Calculated properties

According to optB88-vdW//rev-vdW-DF2, cyclo[C(CH(CH2)2)CCHC(CH3)(O)CCH]* → cyclo[C(CH(CH)(CH2))CCHC(CH3)(O)CCH]* + H* on Ru(10-15) (remark: not checked against measurements) has a ΔE of reaction with adsorbates at infinite separation of -0.37 eV.
According to ωB97M-V//ωB97X-D3(BJ), the gas-phase dissociative ionization e⁻ + GaMe(OEt) → GaMe⁺ + OEt + 2 e⁻ (remark: not checked against measurements; a structure keeps a stray imaginary mode) has a thermochemical threshold E_th(0 K) of 9.98 eV.
At the B2GP-PLYP-D3(BJ)//ωB97X-D3(BJ) level, the electron-attachment-induced fragmentation of vapor-phase MgF(NH2) into Mg(NH2)⁻ and neutral F (remark: not checked against measurements) shows a thermochemical threshold E_th(0 K) of 5.08 eV.
At the LDA level, P21/c ZrO2 with 6.25% of the cations replaced by Ge (coherent with the (001) plane of the polar phase at +1% biaxial strain, in its own most stable orientation, one SQS supercell (Zr30Ge2O64)) (remark: not checked against measurements) shows an energy relative to the polar orthorhombic Pca2_1 film of -35.8 meV per formula unit.
At the rev-vdW-DF2//r²SCAN+rVV10 level, the reaction Hf* + 4 Cl* + HNMe2(g) → Hf vacancy + HfCl3(NMe2)(g) + HCl(g) at a top Hf atom (originally bonded to 4 O and 3 Cl) on Cl-terminated m-HfO2(-111) (9.2 Cl nm⁻²) (periodic surface cell, 1.31 nm² in area) (remark: r2SCAN+rVV10 missed its lab check on which materials etch; includes the strain of a crowded layer; may include a rearrangement of the surface) shows a ΔE_rxn per atom removed (overall reaction) of 1.49 eV.
At the r2SCAN level, a Ga atom (bonded to 4 O; 3.59 Å from the defect) at an O vacancy (charge 0; the missing O was bonded to 3 In and 1 Zn; nearest metals In at 1.9 Å, In at 2.0 Å, In at 2.4 Å, Zn at 2.7 Å and Ga at 3.6 Å) in amorphous In-Ga-Zn-O (In:Ga:Zn = 4:1:1) (remark: not checked against measurements; a learned potential made the glass; it may ionize in a larger cell; with the core hole its sign may differ) shows an initial-state Ga 1s core-level binding energy shift relative to the Ga average in the defect-free film of -0.30 eV and an initial-state ΔBE(Ga 1s) vs. the same atom without the defect of 0.01 eV.
At the HSE06 level, the Se-vacancy defect in suspended monolayer SnSe with the puckered, black-phosphorus-like structure (remark: not checked against measurements) shows a charge-neutral formation energy relative to the elemental solid of Se of 2.17 eV, a formation energy of the neutral defect under Sn-rich conditions of 1.38 eV and a formation energy of the neutral defect under Se-rich conditions of 2.17 eV.
At the r2SCAN level, Al_Pd-V_Pd pair in PdAl (space group P2_13) (remark: this method missed its lab check on diffusion in compounds) shows a barrier height for migration of 2.13 eV and an activation enthalpy of diffusion, ΔH_f + ΔH_m, at stoichiometry and 300 °C of 5.25 eV.
At the r2SCAN level, an O atom (bonded to 2 Ga and 1 Zn; 2.77 Å from the defect) at interstitial H (charge -1; as H on metal; nearest metals Zn at 1.6 Å, Ga at 2.2 Å, Zn at 2.7 Å, Ga at 2.9 Å and In at 3.0 Å) in amorphous In-Ga-Zn-O (In:Ga:Zn = 1:3:2) (remark: not checked against measurements; a learned potential made the glass; usually not the lowest form at this charge; without the cell's charged background, about 0.2 eV higher per unit of positive charge; with the core hole its sign may differ) shows an initial-state O 1s core-level binding energy shift relative to the O average in the defect-free film of -0.44 eV and an initial-state ΔBE(O 1s) vs. the same atom without the defect of 0.01 eV.
At the B2GP-PLYP-D3(BJ)//ωB97X-D3(BJ) level, the polar dissociation of an isolated GeHCl2 molecule to GeCl2⁺ and H⁻ by electron impact (remark: not checked against measurements) shows a thermochemical threshold E_th(0 K) of 10.81 eV.
According to r2SCAN, Pca2₁ HfO2 with 3.12% Mg on cation sites, compensated by vacancies on 1.56% of O sites ((001)-oriented film, ε = +2% (biaxial), one Hf31MgO63 special quasirandom structure, monodomain, x1 along the long cell axis, x3 along P referenced to fluorite) (remark: not checked against measurements) has a piezoelectric stress coefficient e33 of -1.95 C m⁻², a piezoelectric stress coefficient e31 of -3.39 C m⁻², a piezoelectric stress coefficient e32 of -1.91 C m⁻², a piezoelectric stress coefficient e15 of -0.66 C m⁻² and a piezoelectric stress coefficient e24 of 0.35 C m⁻².
According to r²SCAN-D4/SMD//B3LYP-D4 with no outer waters, the aqueous conversion of [Ru(C6H5O7)(OH)(H2O)2]⁻ (octahedral, doublet, ligand bound by 1 alcohol O and 2 carboxyl O, protonated at carboxyl O) to [Ru(C6H4O7)(H2O)3]⁻ (octahedral, doublet, ligand bound by 1 alcohol O and 2 carboxyl O) (balanced by liquid water; ligand, in any protonation state: citrate) (remark: not checked against measurements) has a standard free energy change ΔG° at 25 °C of 16.9 kJ mol⁻¹.